DFT results

1. 4H-carborundum, Sc–O complex (Sc_Si–Oᵢ), 4H polytype, charge 0, spin 1/2, on the quasi-cubic site of Si, about Cs symmetry, nucleus: C with 3 Si at 1.82 to 1.84 Å and 1 Sc at 2.11 Å, 3.18 Å from the atom with the most spin: HSE isotropic ¹³C hyperfine coupling constant 5.08 MHz, dipolar part of the ¹³C hyperfine interaction, (A∥ − A_iso)/2 3.47 MHz, site spin magnetisation (Voronoi-cell integration) 0.029 electrons, site-projected net spin of s character (PAW sphere) 0.001 electrons, p-orbital spin population in the atom's PAW sphere 0.015 electrons
2. C [Fd-3m], B on C's site next to O on C's site, charge 0, spin 1/2, about Cs symmetry, nucleus: C with 4 C at 1.53 to 1.55 Å, 2.32 Å from the atom with the most spin, mean of 2 alike: DD-PBE0 on HSE06 geometries isotropic ¹³C hyperfine coupling constant 40.9 MHz, dipolar part of the ¹³C hyperfine interaction, (A∥ − A_iso)/2 4.57 MHz, site spin magnetisation (Voronoi-cell integration) 0.039 electrons